Simulation summary

compound; symmetry; functional; G [GPa]; elastic modulus [GPa]
Y3Ru; Pnma, No. 62; r²SCAN; 28; 74